Computed values

PdHgRh2O6 in Cmmm, N substituting for O (2-fold site), 1 in 18 | r2SCAN+D3(BJ) | ΔE$_{sub}$ 2.64 eV
(11$\bar{2}$0)-oriented Cd$_{2}$Hg$_{2}$STe$_{3}$ surface in R3m, no. 160, 9.0 Å film | r2SCAN+SOC (remark: doubtful: it includes the strain energy of another functional's geometry) | surface energy 0.16 J/m2
Nb$_{8}$CuNi$_{3}$Al$_{12}$ in R$\bar{3}$m, no. 166 | PBEsol | DOS within ~0.4 eV of E$_{F}$ 0.572 states/eV per atom | enthalpy of mixing ΔH$_{mix}$ from the R$\bar{3}$m end members Nb$_{2}$CuAl$_{3}$ and Nb$_{2}$NiAl$_{3}$ 0.698 meV atom⁻¹
ScGe2 in C2/c | r2SCAN | lattice parameter a 5.404 Å | length of lattice vector b 5.403 Å | cell length c 15.36 Å
CaPbTeS in P4/mmm | HSE06 | enthalpy of mixing ΔH$_{mix}$ from the P4/mmm end members CaPbTe$_{2}$ and CaPbS$_{2}$ 112.9 meV atom⁻¹
Ca$_{4}$Ni$_{4}$OF$_{23}$ in P1, no. 1 | MS1 | maximum site-projected spin moment 0.774 μ_B
VSnS$_{4}$ in C2/m, no. 12 | HISS (remark: doubtful: the run may have ended in a false, metastable or unconverged electronic or spin state) | calculated E$_{gap}$ 0.00 eV
(100)-oriented ordered Hg$_{0.5}$Zn$_{0.5}$Te surface in Pna2$_{1}$, no. 33, 11.5 Å film | PBEsol | calculated minimum direct energy gap 0.927 eV